First-principles data

PdAuZn (I4mm, tetragonal)
functional: HSE12s
remark: doubtful: it relaxed to a cell whose proportions differ from the given one's by over 8%
average volume per atom: 15.4 Å3/atom

In₃AlTe₆ (Cm, monoclinic)
functional: rVV10
near-Fermi-level density of states (DOS, window half-width ≈ 0.2 eV): 0.229 states/eV per atom

K₃AuS₂ (R3̄c, rhombohedral)
functional: WC
remark: doubtful
hole effective mass (harmonic mean over directions): 3.089 mₑ

HfNbCSn (P-6m2), on the lattice of VNbCSn
functional: DFT (PBEsol)
near-Fermi-level density of states (DOS, window half-width ≈ 0.2 eV): 0.513 states/eV per atom

Mo₂Cr₃Fe (R3̄m, rhombohedral), +3% uniaxial strain parallel to [112̄0]
functional: DFT (PBEsol)
average volume per atom: 12.5 Å3/atom

HfZrAg2 (P4mm)
functional: hybrid DFT (HSE06)
elastic stiffness c13: 95.31 GPa
elastic stiffness c33: 148.7 GPa
elastic stiffness c44: 74.02 GPa
Poisson's ratio (Voigt–Reuss–Hill average): 0.298
longitudinal wave velocity of the polycrystalline aggregate: 4.299 km/s
shear sound speed (polycrystalline): 2.307 km/s

Sn₂Sb₂Se₅ (Cm, monoclinic)
functional: PBEsol+D3(BJ)
average volume per atom: 26.0 Å3/atom

Ti₄C₂GeZn (P6̄m2, hexagonal)
functional: SevenNet-l3i5 (machine-learned potential)
heat of formation: -0.77 eV/atom

Mg₆AlGa (P4/mmm, tetragonal), using the Mg₆AlSn cell parameters
functional: hybrid DFT (HSE06)
near-Fermi-level density of states (DOS, window half-width ≈ 0.2 eV): 0.362 states/eV per atom

CoAuIn3 (P3m1), at 3 GPa
functional: DFT (r2SCAN)
ρ(300 K): 10.0 μΩ·cm

FeCo₂Pd (P4mm, tetragonal)
functional: PBEsol+DMFT
calculated bandgap energy: 0.00 eV

Zr₃CoNi₂Al₃ (P6̄2m, hexagonal)
functional: PET-OMat-S (machine-learned potential)
lowest Γ-point phonon frequency excluding acoustic modes (imaginary reported as negative): 126.7 cm^-1